At the DFT (r2SCAN) level, IrAsP [P21/c] shows an average static dielectric constant of 22.0, an average polar phonon energy of 37 meV and a mean phonon frequency of 32 meV. At the DFT (r2SCAN) level, Ag<sub>2</sub>CdGeS<sub>4</sub> [Pna2<sub>1</sub>] shows an average static dielectric constant of 9.3, an average polar phonon energy of 30 meV and a mean phonon frequency of 22 meV. According to DFT (r2SCAN), AgAsS2 [R-3] has an average static dielectric constant of 11.5, an average polar phonon energy of 22 meV and a mean phonon frequency of 21 meV. According to DFT (r2SCAN), 2-MnP4 [P-1] has an average static dielectric constant of 21.8, an average polar phonon energy of 50 meV and a mean phonon frequency of 42 meV. At the DFT (r2SCAN) level, Al4B6O15 [R3] shows an average static dielectric constant of 5.4, an average polar phonon energy of 112 meV and a mean phonon frequency of 79 meV. At the DFT (r2SCAN) level, Y3InO6 [R-3] shows an average static dielectric constant of 11.5, an average polar phonon energy of 73 meV and a mean phonon frequency of 40 meV. At the DFT (r2SCAN) level, zinc-blende AlAs [F-43m] shows an average static dielectric constant of 10.2, an average polar phonon energy of 50 meV and a mean phonon frequency of 30 meV. Measurements on AlAs (F-43m) find a static permittivity of 10.1 (zincblende, 300 K). At the DFT (r2SCAN) level, IrSbTe [P2<sub>1</sub>3] shows an average static dielectric constant of 23.3, an average polar phonon energy of 24 meV and a mean phonon frequency of 19 meV. At the DFT (r2SCAN) level, yttrium orthoaluminate perovskite shows an average static dielectric constant of 16.5, an average polar phonon energy of 80 meV and a mean phonon frequency of 51 meV. Measurements on it find a static permittivity of 15.7 (at microwave frequency).